DFT results

AgSn (space group P2/m)
functional: GGA-PBEsol
mean distance from the Ag site to its 12 nearest neighbours: 3.098 Å

AgCuZn₄ (space group No. 12)
functional: r²SCAN
mean distance from the Ag site to its 12 nearest neighbours: 2.718 Å